Computed values

GFN1-xTB (tight binding) gives zinc-blende InP (F-43m) a Vickers hardness (empirical estimate) of 3.931 GPa, a longitudinal speed of sound in a polycrystal of 4.756 km/s, a transverse speed of sound in a polycrystal of 2.394 km/s and an elastic Debye temperature of 267.6 K. As measured, it has a microindentation hardness of 4.1 GPa, a longitudinal speed of sound of 4.99 km/s, a transverse speed of sound of 3.1 km/s and a Debye temperature of 321 K (zincblende, 300 K).
r2SCAN predicts that ordered ZnS<sub>0.5</sub>Se<sub>0.5</sub> (Pmn2<sub>1</sub>, no. 31) ((010)-plane biaxial strain: +0.8%) has a longest distance from Zn to its first shell of neighbours of 2.455 Å and a strain normal to the (010) plane of -0.633 %.
PET-OMAD-S+D3(BJ) (machine-learned potential) gives wurtzite InAs (P6<sub>3</sub>mc, no. 186) an energy of formation of -0.12 eV/atom. Experiment gives InAs (F-43m) a formation enthalpy of -56.8 kJ/mol (298 K).
PBEsol gives WNbRh<sub>3</sub>Al<sub>7</sub> (P312, no. 149) (remark: doubtful: it includes the strain energy of another functional's geometry) an energy of formation of -0.33 eV/atom.